First-principles data

Task: estimate the r²SCAN+U result for triclinic Sr2TiWO6 (P-1, no. 2).
Answer: electron DOS effective mass 0.88 m_0, effective conduction band density of states (300 K) 2.1e+19 per cm³, gap to the next-higher conduction band in the same spin channel 0.37 eV, mh 3.0 m_0, density of states effective mass of holes 5.7 m_0 and effective DOS Nv (T = 300 K) 3.4e+20 per cm³

Q: What does r²SCAN+rVV10 give for tetragonal Mg2AuInSe4 (I-42m, no. 121)?
A: The electron DOS effective mass is 0.13 m_0, the effective conduction band density of states (300 K) is 1.2e+18 per cm³, the energy separation between the two lowest conduction bands is 1.94 eV, the mh is 1.0 m_0, the density of states effective mass of holes is 2.7 m_0 and the effective DOS Nv (T = 300 K) is 1.1e+20 per cm³.

Task: estimate the r²SCAN+rVV10 result for triclinic C12H11Br2NO4 (P-1, no. 2).
Answer: electron DOS effective mass 6.6 m_0, effective conduction band density of states (300 K) 4.3e+20 per cm³, energy separation between the two lowest conduction bands 0.05 eV, mh 6.2 m_0, density of states effective mass of holes 5.4 m_0 and effective DOS Nv (T = 300 K) 3.2e+20 per cm³

Q: What does r²SCAN+U+rVV10 give for rhombohedral Mn2IBrCl2 (R3m, no. 160)?
A: The electron DOS effective mass is 4.4 m_0, the effective conduction band density of states (300 K) is 2.3e+20 per cm³, the gap to the next-higher conduction band in the same spin channel is 0.70 eV, the exchange splitting between the conduction band minima of the two spin channels is 0.06 eV, the mh is 1.2 m_0 and the density of states effective mass of holes is 2.0 m_0.

Q: What does r2SCAN give for AgAlMo2O8 (C2/c)?
A: The electron DOS effective mass is 6.3 m_0, the effective conduction band density of states (300 K) is 4e+20 per cm³, the energy separation between the two lowest conduction bands is 0.00 eV, the mh is 10 m_0, the density of states effective mass of holes is 14 m_0 and the effective DOS Nv (T = 300 K) is 1.3e+21 per cm³.

Q: What does r2SCAN give for rhombohedral Zr2Ru3Sb2 (R3m, no. 160)?
A: The electron DOS effective mass is 10 m_0, the effective conduction band density of states (300 K) is 8e+20 per cm³, the energy separation between the two lowest conduction bands is 0.00 eV, the mh is 0.44 m_0, the density of states effective mass of holes is 0.92 m_0 and the effective DOS Nv (T = 300 K) is 2.2e+19 per cm³.

Task: estimate the r2SCAN result for Na2Si2O5 (Pbcn).
Answer: electron DOS effective mass 0.51 m_0, effective conduction band density of states (300 K) 9.2e+18 per cm³, energy separation between the two lowest conduction bands 0.55 eV, mh 7.6 m_0, density of states effective mass of holes 9.5 m_0 and effective DOS Nv (T = 300 K) 7.3e+20 per cm³

Q: What does r2SCAN give for monoclinic TlThF5 (P21/c, no. 14)?
A: The electron DOS effective mass is 7.2 m_0, the effective conduction band density of states (300 K) is 4.9e+20 per cm³, the energy separation between the two lowest conduction bands is 0.00 eV, the mh is 6.5 m_0, the density of states effective mass of holes is 7.8 m_0 and the effective DOS Nv (T = 300 K) is 5.5e+20 per cm³.

Q: What does r²SCAN+U give for tetragonal Sm2Mo2O7 (I41/a, no. 88)?
A: The electron DOS effective mass is 1.1 m_0, the effective conduction band density of states (300 K) is 2.8e+19 per cm³, the gap to the next-higher conduction band in the same spin channel is 0.43 eV, the exchange splitting between the conduction band minima of the two spin channels is 1.31 eV, the mh is 1.9 m_0 and the density of states effective mass of holes is 3.7 m_0.

Q: What does r²SCAN+U give for monoclinic nickel ultraphosphate (P21/c, no. 14)?
A: The electron DOS effective mass is 8.6 m_0, the effective conduction band density of states (300 K) is 6.3e+20 per cm³, the gap to the next-higher conduction band in the same spin channel is 0.00 eV, the exchange splitting between the conduction band minima of the two spin channels is 0.60 eV, the mh is 6.5 m_0 and the density of states effective mass of holes is 6.1 m_0.

Q: What does r²SCAN+rVV10 give for tetragonal K2Mg2AsP (P4mm, no. 99)?
A: The electron DOS effective mass is 0.21 m_0, the effective conduction band density of states (300 K) is 2.4e+18 per cm³, the energy separation between the two lowest conduction bands is 0.33 eV, the mh is 0.86 m_0, the density of states effective mass of holes is 3.1 m_0 and the effective DOS Nv (T = 300 K) is 1.4e+20 per cm³.

Task: estimate the r²SCAN+rVV10 result for tetragonal RbSrBrCl2 (P4/mbm, no. 127).
Answer: electron DOS effective mass 0.41 m_0, effective conduction band density of states (300 K) 6.6e+18 per cm³, energy separation between the two lowest conduction bands 0.78 eV, mh 3.8 m_0, density of states effective mass of holes 8.6 m_0 and effective DOS Nv (T = 300 K) 6.4e+20 per cm³

Task: estimate the r²SCAN+rVV10 result for BaLa2Se4 (Pnma).
Answer: electron DOS effective mass 0.64 m_0, effective conduction band density of states (300 K) 1.3e+19 per cm³, energy separation between the two lowest conduction bands 0.23 eV, mh 1.2 m_0, density of states effective mass of holes 1.3 m_0 and effective DOS Nv (T = 300 K) 3.8e+19 per cm³

Task: estimate the r2SCAN result for Y3Bi5O12 (I-43m).
Answer: electron DOS effective mass 6.8 m_0, effective conduction band density of states (300 K) 4.4e+20 per cm³, energy separation between the two lowest conduction bands 0.06 eV, mh 3.8 m_0, density of states effective mass of holes 7.6 m_0 and effective DOS Nv (T = 300 K) 5.2e+20 per cm³

Task: estimate the r²SCAN+U result for trigonal LaFePoO6 (P-31c, no. 163).
Answer: electron DOS effective mass 1.2 m_0, effective conduction band density of states (300 K) 3.4e+19 per cm³, gap to the next-higher conduction band in the same spin channel 0.04 eV, mh 6.4 m_0, density of states effective mass of holes 8.9 m_0 and effective DOS Nv (T = 300 K) 6.6e+20 per cm³

Task: estimate the r2SCAN result for monoclinic RbRh(PO4)2 (C2/m, no. 12).
Answer: electron DOS effective mass 7.2 m_0, effective conduction band density of states (300 K) 4.9e+20 per cm³, gap to the next-higher conduction band in the same spin channel 0.19 eV, mh 10 m_0, density of states effective mass of holes 16 m_0 and effective DOS Nv (T = 300 K) 1.6e+21 per cm³

Q: What does r2SCAN give for 3R-CuRhO2?
A: The electron DOS effective mass is 2.0 m_0, the effective conduction band density of states (300 K) is 7.3e+19 per cm³, the energy separation between the two lowest conduction bands is 1.69 eV, the mh is 2.3 m_0, the density of states effective mass of holes is 8.6 m_0 and the effective DOS Nv (T = 300 K) is 6.3e+20 per cm³.

Q: What does r²SCAN+U give for rhombohedral CoGaO3 (R-3, no. 148)?
A: The electron DOS effective mass is 6.7 m_0, the effective conduction band density of states (300 K) is 4.3e+20 per cm³, the energy separation between the two lowest conduction bands is 0.27 eV, the mh is 2.8 m_0, the density of states effective mass of holes is 8.3 m_0 and the effective DOS Nv (T = 300 K) is 6e+20 per cm³.

Task: estimate the r²SCAN+rVV10 result for monoclinic CdZnTeSe (Cc, no. 9).
Answer: electron DOS effective mass 0.11 m_0, effective conduction band density of states (300 K) 8.5e+17 per cm³, energy separation between the two lowest conduction bands 1.46 eV, mh 0.49 m_0, density of states effective mass of holes 0.69 m_0 and effective DOS Nv (T = 300 K) 1.4e+19 per cm³

Task: estimate the r2SCAN result for monoclinic Li5OsO6 (C2/m, no. 12).
Answer: electron DOS effective mass 7.6 m_0, effective conduction band density of states (300 K) 5.3e+20 per cm³, gap to the next-higher conduction band in the same spin channel 0.05 eV, mh 4.8 m_0, density of states effective mass of holes 8.5 m_0 and effective DOS Nv (T = 300 K) 6.3e+20 per cm³

Q: What does r²SCAN+rVV10 give for Cs2AgNbSe4 (Fddd)?
A: The electron DOS effective mass is 4.7 m_0, the effective conduction band density of states (300 K) is 2.5e+20 per cm³, the energy separation between the two lowest conduction bands is 0.00 eV, the mh is 1.7 m_0, the density of states effective mass of holes is 4.0 m_0 and the effective DOS Nv (T = 300 K) is 2e+20 per cm³.

Task: estimate the r²SCAN+rVV10 result for tetragonal FrEuSb (P4/nmm, no. 129).
Answer: electron DOS effective mass 2.1 m_0, effective conduction band density of states (300 K) 7.6e+19 per cm³, gap to the next-higher conduction band in the same spin channel 0.00 eV, exchange splitting between the conduction band minima of the two spin channels 0.08 eV, mh 37 m_0 and density of states effective mass of holes 29 m_0

Task: estimate the r2SCAN result for tetragonal MgAs4 (P41212, no. 92).
Answer: electron DOS effective mass 2.7 m_0, effective conduction band density of states (300 K) 1.1e+20 per cm³, energy separation between the two lowest conduction bands 0.03 eV, mh 1.2 m_0, density of states effective mass of holes 1.2 m_0 and effective DOS Nv (T = 300 K) 3.5e+19 per cm³

Q: What does r²SCAN+rVV10 give for triclinic C17H12N2O (P-1, no. 2)?
A: The electron DOS effective mass is 9.6 m_0, the effective conduction band density of states (300 K) is 7.5e+20 per cm³, the energy separation between the two lowest conduction bands is 0.11 eV, the mh is 3.1 m_0, the density of states effective mass of holes is 3.6 m_0 and the effective DOS Nv (T = 300 K) is 1.7e+20 per cm³.

Task: estimate the r²SCAN+U result for monoclinic BaNi3(P2O7)2 (P21/c, no. 14).
Answer: electron DOS effective mass 28 m_0, effective conduction band density of states (300 K) 3.8e+21 per cm³, gap to the next-higher conduction band in the same spin channel 0.00 eV, mh 8.8 m_0, density of states effective mass of holes 6.6 m_0 and effective DOS Nv (T = 300 K) 4.3e+20 per cm³

Q: What does r2SCAN give for tetragonal Sr2Ag2TeSeF2 (P4mm, no. 99)?
A: The electron DOS effective mass is 0.30 m_0, the effective conduction band density of states (300 K) is 4.1e+18 per cm³, the energy separation between the two lowest conduction bands is 1.81 eV, the mh is 0.74 m_0, the density of states effective mass of holes is 4.3 m_0 and the effective DOS Nv (T = 300 K) is 2.2e+20 per cm³.

Q: What does r²SCAN+rVV10 give for monoclinic C8H12CaN2O8 (P21/c, no. 14)?
A: The electron DOS effective mass is 6.2 m_0, the effective conduction band density of states (300 K) is 3.9e+20 per cm³, the energy separation between the two lowest conduction bands is 0.00 eV, the mh is 3.4 m_0, the density of states effective mass of holes is 4.7 m_0 and the effective DOS Nv (T = 300 K) is 2.5e+20 per cm³.

Q: What does r²SCAN+U give for tetragonal GeVO4 (I-4, no. 82)?
A: The electron DOS effective mass is 6.1 m_0, the effective conduction band density of states (300 K) is 3.8e+20 per cm³, the gap to the next-higher conduction band in the same spin channel is 0.87 eV, the exchange splitting between the conduction band minima of the two spin channels is 0.84 eV, the mh is 3.6 m_0 and the density of states effective mass of holes is 5.4 m_0.

Q: What does r²SCAN+rVV10 give for rhombohedral SrCdSbBr (R-3m, no. 166)?
A: The electron DOS effective mass is 0.33 m_0, the effective conduction band density of states (300 K) is 4.8e+18 per cm³, the energy separation between the two lowest conduction bands is 0.95 eV, the mh is 0.66 m_0, the density of states effective mass of holes is 1.6 m_0 and the effective DOS Nv (T = 300 K) is 5.2e+19 per cm³.

Q: What does r²SCAN+rVV10 give for Ca2GeSe4 (Pnma)?
A: The electron DOS effective mass is 1.8 m_0, the effective conduction band density of states (300 K) is 6.1e+19 per cm³, the energy separation between the two lowest conduction bands is 0.00 eV, the mh is 1.4 m_0, the density of states effective mass of holes is 2.4 m_0 and the effective DOS Nv (T = 300 K) is 9.4e+19 per cm³.

Task: estimate the r²SCAN+rVV10 result for monoclinic C7H5FO3 (P21/c, no. 14).
Answer: electron DOS effective mass 2.8 m_0, effective conduction band density of states (300 K) 1.2e+20 per cm³, energy separation between the two lowest conduction bands 0.00 eV, mh 7.7 m_0, density of states effective mass of holes 7.3 m_0 and effective DOS Nv (T = 300 K) 5e+20 per cm³

Task: estimate the r2SCAN result for tetragonal Ruddlesden-Popper Sr3Hf2O7 (I4/mmm).
Answer: electron DOS effective mass 0.99 m_0, effective conduction band density of states (300 K) 2.5e+19 per cm³, energy separation between the two lowest conduction bands 0.19 eV, mh 1.9 m_0, density of states effective mass of holes 3.2 m_0 and effective DOS Nv (T = 300 K) 1.4e+20 per cm³